First-principles data

At the PBEsol level, Na₂CdGeO₄ (space group I-4, tetragonal) shows an electron effective mass of 0.35 electron masses. At the mTASK level, B7As3Sb4 (space group R3) shows an electron effective mass of 0.27 electron masses. According to r²SCAN+D3(BJ), MgSnS₃ (space group R-3, rhombohedral) has an electron effective mass of 0.67 electron masses. At the mTASK level, Ba₂CdBi₂ (space group Cmc2₁, orthorhombic) shows an electron effective mass of 0.16 electron masses. According to r2SCAN, LaTaO₄ (space group I4₁/a, tetragonal) has an electron effective mass of 2.21 electron masses. At the r2SCAN level, Lu₂Cu₂SrPbS₆ (space group Amm2, orthorhombic) (under uniaxial strain of +1.5% in the [100] direction, other dimensions fixed) (remark: doubtful) shows an electron effective mass of 0.65 electron masses. According to r2SCAN, ordered GeZr₀.₅Ti₀.₅O₃ (space group Pm, monoclinic) has an electron effective mass of 1.43 electron masses. As measured, Ne (solid, Fm-3m) has an electron mass of 0.5 m_e (from Wannier series of Xe impurity, impurity exciton spectra). At the MS2 level, Ne (space group Fm-3m, cubic) shows an electron effective mass of 0.76 electron masses. According to MS2, AgAlHBr3 (space group P1) has an electron effective mass of 1.24 electron masses. According to r²SCAN+D3(BJ), C₁₀H₈Cl₂CuI₂N₂ (space group P-1, triclinic) (remark: doubtful: the result may have an error that comes from the set-up or the analysis) has an electron effective mass of 3.49 electron masses. At the r2SCAN level, TlRbSn₂O₃ (space group R-3m, rhombohedral) shows an electron effective mass of 0.41 electron masses. According to r²SCAN+D3(BJ), C2H8CdI2N4S2 (space group P21/c) has an electron effective mass of 1.11 electron masses. At the HSE06 level, MgNbFeAl (space group F-43m, cubic) (at the lattice parameters of MgNbRuAl) shows an electron effective mass of 0.37 electron masses. According to M06-SX, SrGeS₂ (space group P4/mmm, tetragonal) has an electron effective mass of 0.18 electron masses. At the HSE06 level, NaHCl₂ (space group Pnnm, orthorhombic) (+3% [010] uniaxial strain) shows an electron effective mass of 0.43 electron masses. In experiments on unstrained SrO (Fm-3m), the electron mass is 0.77 m_e (polaron, Hall mobility). At the PBEsol level, rock-salt SrO ((110) biaxial strain, ε_∥ = +3%, ε_⊥ = 0) (remark: doubtful) shows an electron effective mass of 0.52 electron masses.